First-principles data

Within r2SCAN+rVV10, K$_3$Na$_3$SnI$_8$ [R$\bar{3}$m] is found to have a n(K 3p) per atom summed over filled states of 6.0, a potassium 3p band centre (filled states only, valence band top at zero) of -13.26 eV, a n(Sn 5s) per atom summed over filled states of 2.0, a tin 5s band centre (filled states only, valence band top at zero) of -5.16 eV, a n(Sn 5p) per atom summed over filled states of 1.7 and a n(I 5p) per atom summed over filled states of 5.6.

Within r2SCAN+rVV10, C$_5$HF$_4$N [Pnma] is found to have a n(F 2p) per atom summed over filled states of 5.3 and a fluorine 2p band centre (filled states only, valence band top at zero) of -5.81 eV.